Relaxed structures from a DFT study of these cases:
- C on O's site with added H near the interface of amorphous Al2O3 on amorphous InGaZnO4
- C on O's site near the interface of amorphous Al2O3 on amorphous InGaZnO4

They can include metastable forms and reference structures, such as a clean host or a free molecule. Learned potentials proposed many of the starting structures, and made any amorphous part.

A periodic cell (Al52CGa20HIn20O157Zn20, charge +3), relaxed in r2SCAN:
271
Lattice="11 0 0 0 11 0 0 0 25.6374" pbc="T T T"
O 7.496 9.461 0.228
O 0.245 9.87 0.234
Ga 8.265 3.691 0.328
In 2.493 3.872 0.451
Zn 6.924 0.251 0.68
Zn 3.518 0.512 0.665
O 5.671 7.17 0.728
Ga 5.736 5.277 1.012
In 9.35 9.055 0.978
O 5.843 3.206 1.145
In 3.528 7.455 1.069
O 8.905 5.245 1.221
In 10.89 6.094 1.178
O 1.351 7.663 1.161
O 3.836 5.26 1.385
Zn 10.917 2.855 1.587
O 3.302 9.806 1.633
O 0.381 0.937 1.724
O 3.064 2.169 1.66
O 9.017 2.571 1.652
Zn 1.414 9.586 1.82
O 0.917 4.391 2.146
O 5.865 0.357 2.435
O 8.718 10.572 2.428
O 9.537 7.565 2.499
Ga 5.828 2.2 2.602
O 6.221 5.404 2.895
Ga 10.302 0.249 3.009
Zn 8.397 5.82 3.038
O 4.1 7.558 3.108
Zn 4.287 4.762 3.274
Ga 2.81 2.003 3.44
Zn 8.87 2.873 3.535
O 0.338 9.699 3.49
In 4.151 9.79 3.523
O 0.803 6.615 3.737
O 4.545 2.794 3.874
Ga 10.594 7.985 3.95
O 7.104 2.299 3.957
Ga 0.843 4.749 4.01
In 7.266 10.771 4.031
O 9.828 4.461 4.12
Zn 2.602 7.074 4.241
In 5.903 7.128 4.2
O 2.903 0.389 4.282
O 1.567 2.965 4.406
O 5.921 9.214 4.388
O 10.045 1.295 4.52
O 2.918 5.173 4.56
O 7.856 6.64 4.844
Zn 1.491 10.218 5.025
O 2.792 8.814 5.071
Ga 5.704 2.32 5.393
O 8.563 9.868 5.419
Zn 0.369 2.224 5.692
O 10.51 8.064 5.765
O 6.538 0.756 5.853
O 6.175 4.147 5.979
O 4.898 6.853 6.083
In 9.426 4.598 6.174
O 0.633 4.9 6.169
In 2.725 4.034 6.3
C 7.213 4.739 6.322
In 9.595 0.287 6.444
In 8.489 7.987 6.424
O 4.223 2.399 6.551
O 0.665 10.722 6.703
H 7.02 5.712 6.82
In 3.792 8.407 6.84
Zn 0.368 6.7 6.852
O 9.754 2.551 6.978
Zn 2.945 0.961 7.071
O 1.585 2.424 7.2
O 4.17 10.424 7.275
O 9.387 6.289 7.513
In 6.411 10.705 7.603
Zn 5.132 5.906 7.685
O 1.759 7.809 7.665
O 7.042 8.671 7.779
O 3.847 4.541 7.993
Ga 0.841 9.425 8.028
O 8.444 0.303 8.178
Ga 4.471 2.814 8.523
O 6.191 2.052 8.573
In 8.219 2.388 8.583
In 0.295 3.109 8.789
O 10.217 9.145 8.833
O 4.32 8.293 8.938
O 3.469 1.232 9.1
Zn 8.472 5.662 9.168
Ga 3.954 10.22 9.218
O 6.219 5.93 9.283
O 9.341 3.944 9.352
O 2.075 9.868 9.366
O 10.972 1.187 9.521
Zn 2.381 7.549 9.59
In 6.414 8.177 9.739
O 5.783 10.434 9.696
O 1.693 3.95 10.014
Zn 1.735 0.655 10.059
In 9.483 10.912 10.113
Ga 10.109 7.952 10.293
O 4.61 3.444 10.367
O 0.611 6.939 10.413
O 8.394 7.178 10.358
Zn 6.128 1.293 10.499
Ga 4.941 5.254 10.55
O 8.133 1.498 10.579
O 3.476 6.441 10.695
Ga 2.927 3.069 11.178
O 9.848 9.392 11.454
O 2.218 1.469 11.684
In 1.165 5.314 11.662
O 3.452 9.358 11.812
In 9.151 2.729 11.938
O 5.984 8.532 11.915
Ga 4.323 7.544 11.999
O 5.597 5.971 12.135
Zn 7.689 6.324 12.148
O 5.271 1.219 12.185
O 10.922 3.667 12.262
O 8.13 4.51 12.393
O 2.896 4.333 12.479
Zn 5.009 10.347 12.463
O 10.153 0.985 12.775
Ga 0.982 1.256 13.034
O 8.365 7.795 13.308
Ga 9.869 8.996 13.261
Ga 2.331 9.091 13.313
Zn 4.356 4.926 13.517
O 3.316 7.334 13.489
O 0.594 8.269 13.46
Ga 5.943 2.019 13.668
O 7.814 2.154 13.724
O 0.536 5.627 13.66
Ga 6.746 8.466 13.831
O 1.602 10.748 13.865
O 5.886 3.818 13.985
Al 0.06 3.996 14.102
Al 7.739 4.068 14.075
O 6.257 10.209 14.068
O 1.006 2.513 14.318
Al 0.645 6.987 14.704
O 9.421 3.769 14.844
O 9.535 9.944 14.76
In 9.33 1.046 14.853
O 7.483 5.604 15.021
O 3.185 9.244 15.07
O 5.752 7.624 15.224
O 5.309 1.454 15.343
Al 3.684 7.522 15.333
O 4.161 5.708 15.363
Al 2.012 10.448 15.618
O 2.016 6.779 15.733
O 10.239 7.247 15.707
Al 6.171 10.942 15.686
O 3.089 3.419 15.807
Al 5.857 5.717 15.853
O 0.671 4.269 16.045
Al 1.43 2.523 16.074
Al 2.468 5.057 16.094
Al 8.654 6.507 16.072
O 7.8 0.339 16.23
O 2.285 1.008 16.29
Al 9.879 8.979 16.279
O 0.578 9.645 16.349
Al 4.61 2.771 16.397
O 8.185 8.25 16.37
O 10.556 1.872 16.472
Al 9.816 3.565 16.679
O 5.774 4.102 16.747
O 5.545 9.753 16.805
Al 6.53 8.231 16.957
O 8.922 5.134 17.192
O 8.086 2.8 17.255
O 3.968 7.67 17.301
O 6.653 6.4 17.376
Al 7.284 4.308 17.637
O 2.788 10.191 17.707
Al 7.887 1.151 17.795
O 4.321 1.955 17.918
O 2.523 5.21 17.859
Al 4.223 9.307 17.875
O 1.552 2.58 18.047
Al 2.667 1.071 18.133
Al 1.068 9.598 18.052
Al 2.738 6.876 18.341
O 10.147 9.091 18.388
O 10.331 3.507 18.494
Al 10.893 1.777 18.633
Al 1.161 4.298 18.648
O 1.379 7.964 18.571
O 6.479 0.531 18.663
O 9.328 0.795 18.74
O 6.738 8.503 18.736
O 0.876 0.19 18.819
O 0.124 5.746 18.867
Al 9.46 5.05 19.195
Al 7.203 6.785 19.162
Al 10.701 7.432 19.236
O 7.46 4.752 19.337
O 8.948 6.846 19.305
Al 5.121 1.529 19.473
Al 9.473 10.267 19.607
O 4.556 9.347 19.66
Al 6.381 9.974 19.809
O 3.351 0.912 19.881
O 3.451 6.735 19.953
O 0.439 1.893 20.438
O 1.866 4.231 20.352
O 5.949 6.396 20.371
O 5.981 2.812 20.465
O 8.002 10.158 20.511
Al 0.967 0.177 20.702
Al 6.148 4.628 20.79
Al 4.835 7.765 20.755
O 5.571 0.362 20.896
O 9.757 4.714 20.922
O 2.089 9.759 20.858
Al 3.764 10.502 20.941
O 0.1 7.48 20.973
O 10.459 10.294 21.032
Al 2.936 5.468 21.064
Al 1.273 2.984 21.473
O 6.185 8.784 21.497
O 4.367 4.583 21.664
Al 6.585 1.665 21.822
Al 0.032 5.784 21.785
Al 1.661 8.156 21.757
O 3.594 8.183 22.029
Al 7.59 9.614 22.141
O 1.791 6.257 22.157
O 8.256 2.335 22.256
O 7.186 4.843 22.302
Al 8.876 4.18 22.376
O 0.966 0.442 22.528
O 2.662 2.443 22.513
O 0.372 3.935 22.627
Al 10.598 10.2 22.838
O 3.856 10.921 22.761
Al 4.117 3.358 22.918
O 6.989 0.095 23.036
O 9.055 9.06 22.995
O 5.587 2.384 23.14
O 9.766 5.915 23.081
Al 2.442 0.827 23.295
O 0.754 8.823 23.273
Al 6.581 5.744 23.698
O 5.02 6.42 23.721
Al 9.257 7.436 23.747
Al 4.112 7.874 23.651
Al 5.336 10.799 23.743
Al 8.673 1.683 23.865
O 9.978 0.504 24.192
O 9.285 3.518 24.248
O 7.565 7.151 24.218
Al 0.061 3.921 24.319
O 5.302 9.101 24.279
O 4.034 3.459 24.699
O 2.793 7.991 24.794
O 2.124 0.501 24.962
Al 5.679 2.595 25.01
Al 1.006 8.339 25.002
O 6.707 4.606 25.098
O 7.478 1.929 25.187
O 0.951 5.138 25.212
O 10.24 7.609 25.228
Al 6.499 8.185 25.204
O 5.176 0.775 25.251
O 0.584 2.559 25.334
Al 0.414 0.707 25.468

A periodic cell (Al52CGa20HIn20O157Zn20, charge +4, net moment 1 μB), relaxed in r2SCAN:
271
Lattice="11 0 0 0 11 0 0 0 25.6374" pbc="T T T"
O 7.533 9.433 0.232
Ga 8.296 3.681 0.263
O 0.287 9.865 0.259
In 2.528 3.853 0.409
Zn 6.929 0.214 0.592
Zn 3.53 0.465 0.635
O 5.706 7.156 0.714
Ga 5.776 5.27 0.978
In 9.392 9.042 0.976
O 5.865 3.197 1.097
O 8.961 5.253 1.103
In 10.931 6.085 1.093
In 3.57 7.442 1.065
O 1.386 7.644 1.154
O 3.883 5.236 1.378
O 3.057 2.145 1.603
O 9.013 2.589 1.626
Zn 10.916 2.851 1.551
O 3.353 9.755 1.621
O 0.416 0.947 1.735
Zn 1.461 9.553 1.836
O 0.921 4.395 2.114
O 5.912 0.268 2.401
Ga 5.868 2.114 2.482
O 9.561 7.541 2.514
O 8.821 10.53 2.45
O 6.341 5.395 2.874
Zn 8.421 5.817 2.9
Ga 10.387 0.238 3.048
O 4.186 7.499 3.115
Zn 4.327 4.736 3.239
Ga 2.79 1.983 3.38
Zn 8.886 2.811 3.518
O 0.416 9.683 3.532
In 4.269 9.738 3.486
O 4.575 2.757 3.732
O 0.871 6.628 3.746
O 7.114 2.187 3.89
Ga 0.831 4.771 3.947
O 9.782 4.477 4.04
Ga 10.629 7.979 3.957
In 7.373 10.677 4.008
O 2.99 0.364 4.192
Zn 2.669 7.076 4.237
In 5.997 7.035 4.254
O 6.046 9.11 4.348
O 1.588 2.996 4.387
O 10.072 1.341 4.507
O 3.036 5.186 4.593
O 7.986 6.621 4.976
Zn 1.629 10.218 5.03
O 2.929 8.799 5.094
Ga 5.654 2.068 5.157
O 8.708 9.931 5.46
Zn 0.254 2.494 5.688
O 6.446 0.583 5.781
O 10.525 7.991 5.776
O 6.47 3.824 6.009
In 9.263 5.064 5.954
O 0.577 4.925 6.072
O 5.006 6.76 6.151
O 4.161 2.265 6.271
In 2.623 4.066 6.267
In 9.708 0.373 6.503
In 8.535 8.108 6.526
C 7.417 3.918 6.73
O 0.814 10.732 6.728
H 4.487 2.974 6.881
Zn 0.424 6.692 6.894
In 3.904 8.368 6.871
O 9.788 2.541 7.02
Zn 2.802 0.932 7.198
O 1.58 2.503 7.213
O 4.121 10.419 7.361
O 9.384 6.334 7.608
Zn 5.295 5.753 7.681
O 1.812 7.786 7.673
In 6.361 10.752 7.656
O 4.104 4.207 7.839
O 7.012 8.712 7.804
Ga 0.881 9.403 8.031
O 8.402 0.36 8.156
In 8.112 2.466 8.54
O 6.064 1.93 8.678
O 10.201 9.145 8.746
In 0.244 3.09 8.825
Ga 4.415 2.717 8.977
O 4.346 8.25 8.967
O 3.374 1.189 9.156
Zn 8.504 5.605 9.249
O 6.237 5.851 9.323
Ga 3.937 10.14 9.3
O 2.055 9.805 9.437
O 0.026 1.125 9.477
O 9.325 3.885 9.494
Zn 2.376 7.547 9.622
O 5.768 10.376 9.748
In 6.428 8.174 9.772
O 1.655 4.01 10.019
In 9.467 10.945 10.06
Zn 1.715 0.577 10.189
Ga 10.075 7.991 10.249
O 0.571 6.97 10.377
O 8.379 7.188 10.356
Zn 6.24 1.108 10.625
O 8.138 1.514 10.555
O 4.489 3.521 10.619
Ga 4.962 5.302 10.635
O 3.487 6.461 10.721
Ga 2.731 3.179 11.349
O 9.844 9.431 11.405
O 2.176 1.506 11.746
In 1.029 5.403 11.695
O 3.438 9.395 11.805
In 9.14 2.774 11.904
O 5.982 8.557 11.941
Ga 4.327 7.583 12.023
O 5.235 1.211 12.206
O 5.599 6.015 12.202
Zn 7.709 6.364 12.208
O 10.935 3.66 12.263
O 8.123 4.542 12.389
O 2.731 4.459 12.616
Zn 4.961 10.352 12.56
O 10.108 1.002 12.758
Ga 0.92 1.246 13.074
Ga 9.866 9.066 13.235
O 8.373 7.857 13.299
Ga 2.306 9.099 13.319
O 0.568 8.288 13.44
Zn 4.309 4.957 13.543
O 3.293 7.366 13.485
Ga 5.909 2.047 13.671
O 7.775 2.177 13.683
O 0.317 5.685 13.656
Ga 6.757 8.497 13.864
O 1.579 10.749 13.873
O 5.853 3.849 13.971
Al 0.03 4.011 14.123
Al 7.716 4.082 14.066
O 6.247 10.235 14.092
O 0.971 2.52 14.329
Al 0.58 7.018 14.711
O 9.533 9.994 14.746
O 9.388 3.726 14.846
In 9.291 1.099 14.851
O 7.481 5.632 15.002
O 3.185 9.27 15.061
O 5.739 7.645 15.223
O 5.294 1.483 15.348
Al 3.663 7.544 15.335
O 4.148 5.74 15.375
Al 2.01 10.464 15.631
O 1.986 6.788 15.683
Al 6.154 10.975 15.706
O 3.076 3.445 15.792
Al 5.853 5.744 15.841
O 10.211 7.287 15.751
O 0.654 4.293 16.014
Al 1.419 2.542 16.075
Al 2.448 5.08 16.082
Al 8.621 6.544 16.096
O 7.788 0.367 16.23
O 2.286 1.033 16.279
O 8.153 8.306 16.337
Al 9.858 9.023 16.273
O 0.568 9.664 16.339
Al 4.595 2.803 16.398
O 10.548 1.885 16.488
Al 9.796 3.571 16.685
O 5.769 4.13 16.736
O 5.524 9.776 16.809
Al 6.513 8.261 16.955
O 8.914 5.145 17.181
O 8.074 2.814 17.26
O 3.945 7.688 17.291
O 6.675 6.427 17.355
Al 7.277 4.323 17.631
O 2.773 10.207 17.685
Al 7.879 1.167 17.802
O 2.506 5.233 17.843
O 4.312 1.981 17.915
Al 4.204 9.322 17.874
O 1.548 2.602 18.035
Al 1.052 9.612 18.042
Al 2.66 1.09 18.123
Al 2.729 6.89 18.344
O 10.139 9.112 18.378
O 10.328 3.526 18.489
Al 10.886 1.791 18.615
Al 1.158 4.313 18.648
O 1.373 7.982 18.567
O 6.468 0.54 18.656
O 9.32 0.813 18.742
O 6.729 8.515 18.731
O 0.872 0.206 18.805
O 0.125 5.761 18.87
Al 9.46 5.067 19.185
Al 7.204 6.802 19.156
Al 10.699 7.448 19.232
O 7.458 4.772 19.326
O 8.948 6.864 19.288
Al 5.115 1.541 19.463
Al 9.471 10.283 19.6
O 4.551 9.357 19.654
Al 6.377 9.987 19.803
O 3.349 0.919 19.87
O 3.456 6.745 19.945
O 1.885 4.236 20.337
O 0.442 1.904 20.42
O 5.988 2.822 20.444
O 5.954 6.409 20.367
O 8.001 10.165 20.498
Al 0.966 0.188 20.686
Al 4.839 7.776 20.746
Al 6.156 4.638 20.773
O 2.087 9.767 20.846
O 5.573 0.372 20.89
O 9.758 4.728 20.91
Al 3.759 10.508 20.928
O 0.1 7.491 20.971
O 10.46 10.303 21.021
Al 2.946 5.476 21.055
Al 1.292 2.983 21.45
O 6.186 8.797 21.492
O 4.381 4.591 21.649
Al 1.669 8.161 21.744
Al 6.602 1.67 21.787
Al 0.041 5.787 21.772
O 3.6 8.189 22.022
O 1.798 6.264 22.143
Al 7.607 9.608 22.126
O 8.273 2.322 22.222
O 7.201 4.836 22.281
Al 8.89 4.163 22.354
O 0.968 0.456 22.512
O 2.677 2.441 22.496
O 0.386 3.932 22.596
O 3.861 10.916 22.747
Al 10.613 10.199 22.823
Al 4.135 3.353 22.886
O 7.021 0.095 23.027
O 9.073 9.053 22.977
O 5.602 2.373 23.11
O 9.793 5.905 23.085
Al 2.449 0.825 23.276
O 0.779 8.837 23.267
Al 4.134 7.883 23.639
Al 6.605 5.747 23.67
O 5.048 6.432 23.715
Al 9.284 7.434 23.73
Al 5.352 10.797 23.705
Al 8.68 1.644 23.825
O 9.992 0.477 24.191
O 9.306 3.491 24.208
O 7.593 7.147 24.198
Al 0.082 3.901 24.284
O 5.329 9.107 24.271
O 4.064 3.462 24.666
O 2.824 7.994 24.793
O 2.136 0.484 24.943
Al 5.7 2.591 24.965
Al 1.045 8.357 24.989
O 6.734 4.6 25.065
O 5.189 0.769 25.225
O 7.495 1.913 25.154
O 1.003 5.109 25.168
O 10.277 7.619 25.209
Al 6.525 8.173 25.183
O 0.591 2.543 25.316
Al 0.432 0.695 25.466

A periodic cell (Al52CGa20HIn20O157Zn20, charge +4, net moment 1 μB), relaxed in r2SCAN:
271
Lattice="11 0 0 0 11 0 0 0 25.6374" pbc="T T T"
Ga 8.312 3.623 0.231
O 7.535 9.435 0.266
O 0.274 9.877 0.286
In 2.524 3.826 0.429
Zn 3.537 0.451 0.642
Zn 6.898 0.206 0.678
O 5.713 7.135 0.714
Ga 5.773 5.25 0.994
O 9.032 5.214 0.962
In 9.382 9.031 1.036
In 10.978 6.078 1.087
In 3.584 7.456 1.077
O 1.396 7.66 1.147
O 5.863 3.187 1.176
O 3.886 5.227 1.4
O 3.088 2.133 1.617
Zn 10.869 2.849 1.598
O 3.36 9.755 1.649
O 8.965 2.597 1.689
O 0.401 0.952 1.778
Zn 1.466 9.571 1.852
O 0.895 4.381 2.143
O 5.911 0.298 2.456
O 8.808 10.513 2.537
Ga 5.855 2.137 2.608
O 9.478 7.483 2.56
Zn 8.437 5.659 2.742
O 6.408 5.43 2.898
Ga 10.372 0.254 3.102
O 4.215 7.493 3.117
Zn 4.312 4.723 3.248
Ga 2.785 1.935 3.379
O 0.382 9.661 3.526
In 4.305 9.747 3.515
Zn 8.804 2.828 3.585
O 0.909 6.648 3.655
O 4.526 2.763 3.854
Ga 10.631 7.93 3.935
O 7.063 2.188 4.039
O 9.555 4.572 4.047
Ga 0.967 4.805 3.961
In 7.393 10.734 4.128
O 2.986 0.333 4.213
Zn 2.694 7.093 4.243
In 6.023 7.064 4.274
O 6.108 9.117 4.301
O 1.587 2.936 4.362
O 2.95 5.162 4.539
O 10.032 1.349 4.571
Zn 1.615 10.163 5.003
O 2.944 8.79 5.105
Ga 5.554 2.124 5.368
O 7.713 6.652 5.602
Zn 0.193 2.55 5.659
O 10.595 7.903 5.747
O 8.7 9.988 5.658
O 6.31 0.546 5.817
O 0.551 4.826 5.938
O 6.097 3.976 6.038
In 9.18 4.908 6.056
O 4.913 6.733 6.127
In 2.676 3.917 6.189
O 4.103 2.308 6.56
In 9.771 0.419 6.669
C 6.965 4.515 6.667
O 0.844 10.692 6.718
In 8.812 8.197 6.794
Zn 0.455 6.547 6.879
In 3.839 8.285 6.933
O 9.64 2.693 7.02
Zn 2.763 0.852 7.112
O 1.469 2.466 7.182
Zn 6.422 6.556 7.307
O 4.121 10.342 7.352
H 4.441 5.139 7.451
O 9.541 6.183 7.686
O 1.815 7.699 7.652
In 6.396 10.684 7.665
O 6.981 8.54 7.843
O 3.785 4.575 7.897
Ga 0.874 9.313 7.973
O 8.408 0.298 8.272
O 6.123 1.989 8.52
Ga 4.414 2.733 8.479
O 10.171 8.912 8.543
In 8.139 2.398 8.589
In 0.214 3.138 8.794
O 3.387 1.202 9.078
O 4.308 8.28 9.065
O 6.277 5.997 9.228
O 10.907 1.107 9.286
Zn 8.468 5.593 9.294
Ga 3.903 10.165 9.278
O 1.992 9.803 9.386
O 9.284 3.859 9.575
Zn 2.348 7.541 9.62
O 5.752 10.43 9.743
In 6.394 8.218 9.879
Zn 1.646 0.639 9.98
O 1.655 3.975 9.973
O 4.551 3.481 10.248
Ga 10.086 7.953 10.179
Ga 4.914 5.31 10.369
O 0.583 6.951 10.406
O 8.381 7.204 10.366
In 9.495 0.16 10.47
Zn 6.045 1.289 10.516
O 7.987 1.616 10.621
O 3.392 6.384 10.711
Ga 2.894 3.085 11.124
O 9.879 9.37 11.362
O 2.167 1.477 11.585
In 1.191 5.351 11.67
In 9.124 2.929 11.823
O 3.442 9.362 11.773
O 5.568 5.963 12.012
Ga 4.292 7.515 11.985
O 5.95 8.536 11.997
O 5.206 1.244 12.211
Zn 7.627 6.405 12.158
O 10.945 3.693 12.264
O 10.155 1.005 12.382
O 8.144 4.628 12.433
O 2.87 4.273 12.493
Zn 4.955 10.365 12.517
Ga 0.938 1.263 12.93
Ga 9.867 9.003 13.202
O 8.345 7.865 13.294
Ga 2.3 9.095 13.265
O 0.571 8.273 13.44
Zn 4.37 4.901 13.458
O 3.273 7.341 13.462
Ga 5.971 2.025 13.662
O 7.855 2.177 13.68
O 0.531 5.638 13.662
O 1.555 10.761 13.789
Ga 6.742 8.521 13.882
O 5.91 3.831 13.954
Al 0.039 4.007 14.105
Al 7.74 4.114 14.083
O 6.242 10.264 14.089
O 0.812 2.404 14.317
Al 0.62 7.004 14.702
O 9.552 10.037 14.669
In 9.3 1.125 14.884
O 9.397 3.784 14.858
O 7.464 5.65 15.015
O 3.15 9.265 15.022
O 5.721 7.655 15.226
O 5.331 1.5 15.347
O 4.148 5.719 15.311
Al 3.658 7.539 15.31
Al 1.97 10.472 15.552
O 3.063 3.416 15.749
O 1.998 6.794 15.722
O 10.203 7.292 15.685
Al 6.161 10.982 15.716
Al 5.835 5.756 15.844
O 0.667 4.263 15.989
Al 1.399 2.517 16.053
Al 2.457 5.063 16.055
Al 8.62 6.55 16.088
O 7.805 0.355 16.245
Al 9.852 9.037 16.218
O 2.267 1.011 16.255
O 8.152 8.322 16.311
O 0.55 9.679 16.313
Al 4.591 2.805 16.383
O 10.526 1.888 16.506
Al 9.8 3.591 16.693
O 5.753 4.144 16.741
O 5.523 9.78 16.811
Al 6.516 8.268 16.96
O 8.92 5.16 17.184
O 8.067 2.825 17.254
O 3.959 7.682 17.281
O 6.68 6.436 17.357
Al 7.272 4.339 17.63
O 2.772 10.203 17.693
Al 7.883 1.178 17.813
O 2.518 5.213 17.823
O 4.303 1.973 17.896
Al 4.2 9.318 17.875
O 1.545 2.589 18.021
Al 1.049 9.612 18.021
Al 2.655 1.072 18.111
Al 2.731 6.879 18.323
O 10.148 9.112 18.377
O 10.332 3.529 18.494
O 1.378 7.979 18.545
Al 10.888 1.791 18.63
O 6.467 0.549 18.659
Al 1.175 4.304 18.651
O 6.747 8.523 18.731
O 0.868 0.2 18.805
O 9.319 0.821 18.757
O 0.14 5.756 18.876
Al 9.47 5.068 19.202
Al 7.216 6.808 19.163
Al 10.714 7.449 19.234
O 7.462 4.778 19.329
O 8.96 6.863 19.297
Al 5.105 1.545 19.454
Al 9.48 10.28 19.601
O 4.56 9.358 19.655
Al 6.384 9.99 19.809
O 3.356 0.914 19.864
O 3.458 6.74 19.933
O 1.906 4.224 20.335
O 0.457 1.902 20.425
O 5.97 2.833 20.436
O 5.96 6.417 20.37
O 8.009 10.165 20.502
Al 0.973 0.181 20.691
Al 4.84 7.778 20.746
Al 6.154 4.646 20.782
O 5.579 0.378 20.899
O 9.761 4.724 20.928
O 2.098 9.764 20.855
Al 3.767 10.51 20.936
O 0.113 7.487 20.973
O 10.465 10.3 21.027
Al 2.954 5.475 21.057
Al 1.31 2.979 21.459
O 6.189 8.808 21.496
O 4.386 4.593 21.667
Al 6.584 1.689 21.775
Al 0.049 5.783 21.793
Al 1.677 8.157 21.754
O 3.609 8.181 22.027
O 1.809 6.261 22.146
Al 7.62 9.603 22.13
O 8.257 2.305 22.2
O 7.203 4.829 22.292
Al 8.884 4.13 22.361
O 0.978 0.45 22.517
O 2.691 2.433 22.508
O 0.412 3.931 22.607
Al 10.618 10.193 22.831
O 3.875 10.912 22.764
Al 4.141 3.353 22.908
O 9.077 9.036 22.982
O 7.062 0.104 23.052
O 5.606 2.365 23.128
O 9.819 5.905 23.114
Al 2.455 0.817 23.291
O 0.785 8.835 23.279
Al 4.15 7.885 23.646
Al 6.607 5.73 23.692
O 5.055 6.429 23.721
Al 5.374 10.805 23.722
Al 8.615 1.559 23.793
Al 9.292 7.425 23.76
O 9.982 0.458 24.182
O 9.298 3.461 24.171
O 7.601 7.126 24.227
Al 0.069 3.893 24.291
O 5.356 9.107 24.274
O 4.068 3.451 24.691
O 2.841 8.018 24.802
O 2.124 0.498 24.962
Al 5.704 2.594 25.009
Al 1.052 8.376 25.006
O 6.708 4.554 25.076
O 5.197 0.764 25.246
O 7.495 1.9 25.172
O 1.032 5.084 25.171
O 10.28 7.634 25.241
Al 6.541 8.169 25.201
O 0.547 2.541 25.355
Al 0.413 0.699 25.485
